Simulation summary

HSE06+D3(BJ) predicts that a sheet of Nb3TeCl7 [P-3m1] (2 layers) has a computed minimum direct band gap of 1.611 eV and a reciprocal of the direction-averaged inverse hole effective mass of 2.812 mₑ.
GGA-PBEsol gives Sc6ZnTe2 [P-62m] an average DOS within approximately ±0.4 eV of the Fermi level of 1.144 states/eV per atom.
BEEF-vdW predicts that InBSb2 (11-20) [P3m1] (6.1 Å film) has a work function of 4.2 eV.
PBEsol+DMFT gives In(Fe) in CuAl2-type FeGe2 (1 in 8) a max. long-lived d moment (PM state) of 1.417 μ_B and a highest instantaneous on-site magnetic moment of the d electrons of 2.097 μ_B.
PET-MAD-S 1.6 (machine-learned potential) gives a neutral He interstitial in MgLaCu2Ga2 [C2/m] (24-atom cell, from the pure elements) an E_f of 1.4 eV.
r²SCAN predicts that Br(P) (next to 3 Hf and 3 Zr) in HfZr3Sb2P2 [P3m1] (1 in 8) has an a-axis lattice constant of 3.868 Å, a cell length c of 13.18 Å, an avg. dopant–NN distance (6 neighbors) of 2.781 Å and a ΔV/V (per-atom volumes) of 1.159 %.
optB86b-vdW+U predicts that W(Cd) in B1 CdO (1 in 16) has an average DOS within approximately ±0.4 eV of the Fermi level of 0.199 states/eV per atom.
HSE predicts that neutral In(P) (next to 1 Al, 1 Ga and 2 In) in InGaAlP3 [Pm] (24-atom cell) has a computed occupied-unoccupied gap of 0.000 eV.
SevenNet-l3i5 (machine-learned potential) gives TaNbWVS8 [Pmm2] (remark: doubtful: it includes the strain energy of another functional's geometry) a formation enthalpy of -0.9 eV atom⁻¹.
HSE gives neutral Vac(Zr) in Zr2Pd9Cu [P4/mmm] (24-atom cell) an average DOS within approximately ±0.4 eV of the Fermi level of 0.607 states/eV per atom.
HSE predicts that a neutral Co-on-Al antisite in MnCo2Al [P4/mmm] (32-atom cell) (remark: doubtful: the cells may be in different spin or electronic states, so their differences needn't come from the stated change) has an average DOS within approximately ±0.4 eV of the Fermi level of 0.290 states/eV per atom, a spin polarization near EF of -4.71 %, a total magnetization of the cell of 51.89 μ_B and a largest single-site spin moment (m_max) of 3.614 μ_B.
r²SCAN predicts that Hf5RuRh4 [P4/mmm] has an average DOS within approximately ±0.2 eV of the Fermi level of 0.689 states/eV per atom.
CAM-B3LYP gives neutral Vac(Sc) (site 3 of 3) in YSc6InN8 [P4/mmm] (32-atom cell) (remark: doubtful: the moment doesn't fit the electron count, so bands are partly filled on this k-mesh) a computed largest energy gap near the Fermi level of 1.554 eV, a computed occupied-unoccupied gap of 0.000 eV, a total magnetization of the cell of 1.25 μ_B and a largest single-site spin moment (m_max) of 0.190 μ_B.
GGA-PBEsol predicts that Cu2AlGaBr8 [C2] has an optical absorption threshold at 10 per micron of 4.138 eV, a reflectance at 589 nm of 15.71 %, a n at 589 nm of 2.305, an Im(ñ) at 589 nm of 0.123, a n at 193 nm of 2.581 and an Im(ñ) at 193 nm of 0.807.
SCAN gives Al substituting for Cr (4-fold site) in Cr23C6 [Fm-3m] (1 in 23) an average DOS within approximately ±0.4 eV of the Fermi level of 0.838 states/eV per atom.
r²SCAN predicts that a neutral Sc-on-Mg antisite in MgScNb2N4 [P2/m] (32-atom cell) has an average DOS within approximately ±0.4 eV of the Fermi level of 0.307 states/eV per atom.
LDA predicts that Hg substituting for Tl in SrTl2O2 [R-3m] (1 in 14) has a total magnetization of the cell of 1 μ_B and a largest single-site spin moment (m_max) of 0.223 μ_B.
WC predicts that TaVSi [P-62m] has an average DOS within approximately ±0.4 eV of the Fermi level of 0.739 states/eV per atom, a spin polarization near EF of -18.23 % and a largest single-site spin moment (m_max) of 0.944 μ_B.
HSE predicts that Sr2CaO3 (10-10) [P-3m1] (9.2 Å film) has an average nearest-neighbor distance ⟨dNN⟩ of 2.301 Å, a height difference between the highest and lowest nuclei in the film of 7.872 Å and a shortest nearest-neighbor distance of 2.165 Å.
r²SCAN predicts that the (11-20) surface of Pt2PdGe4 [R-3m] (9.9 Å film) has a work function of 4.7 eV.
MS-B86bl predicts that neutral Vac(Te) (next to 1 Ga and 5 In) in ordered In0.625Ga0.375Te [I4/mmm] (32-atom cell) has an average DOS within approximately ±0.4 eV of the Fermi level of 0.408 states/eV per atom.
evGW0@r²SCAN gives Si(C) (2-fold site) in K3CuC4N4 [R3c] (1 in 8) a computed largest energy gap near the Fermi level of 5.952 eV and a computed occupied-unoccupied gap of 5.952 eV.
SCAN+rVV10 predicts that a neutral Tl interstitial in NaTl2MnCl6 [I4/m] (30-atom cell) has a total magnetization of the cell of 13 μ_B and a largest single-site spin moment (m_max) of 4.477 μ_B.
EV93 predicts that Zr2CuSi4 (0 0 1) [Cmcm] (7.3 Å film) has an average DOS within approximately ±0.2 eV of the Fermi level of 0.438 states/eV per atom.
HSE gives Ru(Fe) in FeCo2 [P-3m1] (1 in 12) a largest single-site spin moment (m_max) of 3.345 μ_B.
MACE-MPA-0+D3(BJ) (machine-learned potential) gives InAlO3 [Pnma] a formation enthalpy of -2.5 eV atom⁻¹.
r²SCAN+D3(BJ) gives a sheet of Zr2SSeTe2 [Pm] (1 layer) a formation enthalpy of -1.3 eV atom⁻¹.
HSE gives Br(Se) (site 1 of 6) in a sheet of WMo4S4Se6 (1 in 12) (remark: doubtful) a ΔE_sub of 1.6 eV.
r²SCAN gives a sheet of HfZrVS6 a work function of 6.3 eV.
HSE predicts that ScCu3Ga2 (10-10) [P63/mmc] (7.2 Å film) (remark: doubtful: it includes the strain energy of another functional's geometry) has a surface energy per unit area of 1.5 J m-2.
HISS predicts that the (10-10) surface of Sc4Rh2CoPd [R-3m] (3.9 Å film) has an average DOS within approximately ±0.2 eV of the Fermi level of 0.437 states/eV per atom.
r²SCAN gives In5AlAs2P2Sb2 [Pm] an average volume per atom of 29 Å^3/atom.